Computed values

Compound, Space group, System, Method, Remark, "d(Ti–Ti) (most elongated Ti–Ti bond, shear strain γ = 0%) [angstrom]", "d(Ti–Ti) (most elongated Ti–Ti bond, shear strain γ = 1.4%) [angstrom]", "d(Ti–Ti) (most elongated Ti–Ti bond, shear strain γ = 3.5%) [angstrom]", "d(Ti–Ti) (most elongated Ti–Ti bond, shear strain γ = 7%) [angstrom]", "d(Ti–Ti) (most elongated Ti–Ti bond, shear strain γ = 10.5%) [angstrom]"
TiAl, P4/mmm, "L10 structure, in shear on (111) along [11-2], other stresses relaxed", DFT-r2SCAN, "run without spin, though a magnetic state lies lower at the highest stress", 2.811, 2.829, 2.856, 2.901, 2.948